First-principles data

Q: What does r2SCAN give for Y₂Ir₃CuAl₄ in P4̄m2?
A: The V/N is 17.6 Å³/atom.